formula & space group & system & method & remark & result \\
\hline
RuCo$_2$Ni$_2$ & #12 & (100) facet, 7.2-Å-thick slab & r²SCAN & - & theoretical band-gap energy 0.0 eV \\
B2 PdCu & #221 & $\mathrm{Re_{Pd}}$ defect, substitution level 1/16 & r²SCAN & - & unit-cell parameter a 2.977 Å; average bond length at the dopant site (8 nearest neighbors) 2.572 Å; relative variation of the volume per atom -0.253 % \\
InMn2GaO6 & R3 & Ge substituting for Ga, 1 in 4 & HSE06 & - & theoretical largest eigenvalue gap in the neighborhood of the Fermi level 0.530 eV; theoretical energy gap between occupied and unoccupied states 0.000 eV; total spin moment per cell 33 Bohr magnetons; largest atomic spin magnetic moment 4.505 Bohr magnetons \\
Zr3MoRh2 & P-3m1 & Au substituting for Rh (site 1 of 3), 1 in 12 & r²SCAN & - & D(E) averaged from about 0.4 eV below to about 0.4 eV above E$_F$ 0.559 states/eV per atom \\
Rb$_2$MnI$_6$ & #225 & (111) facet, 6.4-Å-thick slab & r²SCAN & - & CBM depth below vacuum 5.5 eV \\
VNbO$_4$ & #12 & - & PET-OMat-S (machine-learned potential) & - & θ$_D$ from the mean sound velocity 501.6 K \\
CaMgSn & #129 & $\mathrm{Bi_{Sn}}$ defect, substitution level 1/8 & r2SCAN+SOC & doubtful: it includes the strain energy of another functional's geometry & substitutional energy 0.1 eV \\
Y$_6$Rh$_5$Pd & #65 & (010) facet, 7.2-Å-thick slab & PBEsol & - & E$_{vac}$ − E$_F$ 3.6 eV \\